## 4H-silicon carbide, substitutional beryllium on the silicon site adjacent to substitutional aluminum on the silicon site, 4H polytype, charge -1, spin 1, on the hexagonal site of Si and the hexagonal site of Si, about C1 symmetry, nucleus: Be with 3 C at 1.78 to 1.90 Å, part of the defect, 2.19 Å from the atom with the most spin
HSE results
remark: the ground state is unsure; the sign means little, as η is near 1
quadrupole interaction constant eQV_zz/h for ⁹Be: -1.28 MHz
η: 0.98